DFT results

| Formula | Case | Functional | Remark | Result |
|---|---|---|---|---|
| bare NiAl(110) surface | N atom (bonded to 2 C, and to Al of the surface) of intact adsorbed pyridine, coverage 1.08 × 10¹⁴ cm⁻² | r2SCAN ΔSCF on r2SCAN+rVV10 geometries | not checked against measurements | core-level N 1s binding-energy shift (relative to N bonded to 2 C in gaseous pyridine, after adding the adsorbate-free surface's work function) -0.39 eV; initial-state part of the N 1s shift (relative to N bonded to 2 C in gaseous pyridine, after adding the adsorbate-free surface's work function) 2.83 eV; final-state (screening) part of the N 1s shift (relative to N bonded to 2 C in gaseous pyridine, after adding the adsorbate-free surface's work function) -3.22 eV |
| Si3N4 on polar GaN surfaces | mean line of the regular N atoms inside the amorphous Si3N4 in a stack | PBEsol ΔSCF on HSE06 geometries | one small model of the interface; includes this model's interface dipole | ΔE_B(N 1s) referenced to the average line position inside the GaN 0.10 eV |
| surface-hydroxylated m-HfO2(-111) (2.3 OH_t and 2.3 OH_br per nm²) | N atom (bonded to N and C; accepting an H bond from O) of intact adsorbed benzotriazole, coverage 0.76 × 10¹⁴ cm⁻² | HSE06 ΔSCF on r2SCAN+rVV10 geometries | not checked against measurements | core-level N 1s binding-energy shift (relative to N bonded to N and C in gaseous benzotriazole) -0.28 eV |
| clean α-Al2O3(0001) slab | N atom (in C4H12NSi; bonded to 2 C and Si, and to Al of the surface) of reacted SiH3(NEt2) (split into C4H12NSi (on Al and O) and H (on Al)), coverage 0.73 × 10¹⁴ cm⁻² | HSE06 ΔSCF on r2SCAN+rVV10 geometries | not checked against measurements; other products may be lower | core-level N 1s binding-energy shift (relative to N bonded to 2 C and Si in gaseous SiH3(NEt2)) 0.55 eV |